Calculated properties

Q: What does BLYP give for MgCu4Sn (F-43m) (+0.75% uniaxial strain along [110]) (remark: doubtful)?
A: The electronic DOS in a window of about ±0.2 eV centered on the Fermi energy is 0.143 states/eV per atom.

Task: estimate the PBEsol result for FeO3Ti (R3c).
Answer: formation energy -2.3 eV per atom
In experiments on FeO3Ti (trigonal, R-3), the formation enthalpy is -1235 kJ/mol (298 K).

Task: estimate the r2SCAN result for CaO8Pt6Sr (Pm-3) (remark: doubtful: it includes the strain energy of another functional's geometry).
Answer: formation energy -1.3 eV per atom

Q: What does PBE give for AlCdCuNi (F-43m) (lattice fixed to that of NiPtCuAl)?
A: The mean nearest-neighbour distance is 2.575 Å and the ⟨d⟩ from the Cd site to its 8 NNs is 2.575 Å.

Q: What does r2SCAN give for BaS (P63/mmc) (started as NiAs type)?
A: The formation energy is -2.3 eV per atom.
In experiments on BaS (Fm-3m), the formation enthalpy is -110 kcal/mol (298 K).

Q: What does PET-OMAD-S (machine-learned potential) give for Cd6SSe2Te3 (Cm) (ε_biax = -0.75% in the (001) plane)?
A: The energy relative to the unstrained structure is 0.591 meV per atom and the average of the two in-plane principal stresses (tension taken as positive) is -0.421 GPa.

Q: What does PBE give for Mg3Se5Zn2 (Immm)?
A: The theoretical Eg^dir is 0.499 eV.

Q: What does PBE give for a sheet of SSb2SeTe (remark: doubtful)?
A: The ionization energy is 5.0 eV.

Task: estimate the LDA result for SSiSr3 (P3m1).
Answer: theoretical Eg^dir 0.612 eV

Task: estimate the PBE result for Ba2OPbSr (P4/mmm) (under biaxial strain of +3.6% in the (001) plane, other dimensions fixed) (remark: doubtful).
Answer: energy relative to the unstrained structure 17.84 meV per atom

Task: estimate the PET-OMAD-S (machine-learned potential) result for rhombohedral antimony (-1% [11-20] uniaxial strain).
Answer: energy relative to the unstrained structure 0.553 meV per atom and uniaxial normal stress (compression negative) -0.588 GPa

Task: estimate the PBEsol result for Al4As2PSb (Cm).
Answer: formation energy -0.4 eV per atom